{"formula": "hexagonal HfZrN2", "sg": "No. 194", "xc": "r²SCAN", "crystal density [g/cc]": 10.45, "cohesive energy Ec [eV atom⁻¹]": 7.32, "N(EF) [per eV per atom]": 0.15}
{"formula": "orthorhombic RbMnO2", "sg": "No. 63", "xc": "r2SCAN+rVV10", "crystal density [g/cc]": 3.85, "cohesive energy Ec [eV atom⁻¹]": 4.45}